DFT results

With rev-vdW-DF2, we obtain for CH3N(CH3)CH2C(CH3)O adsorbed on Al-terminated Ni2Al3(10-11) a zero-point energy change on adsorption (ΔZPE) of 0.07 eV, a Bader net charge Q_ads of -1.64 e, an adsorption-induced work function change at a coverage of one adsorbate per 1.21 nm² of -0.42 eV and a harmonic ν_max of the adsorbate of 3038 1/cm.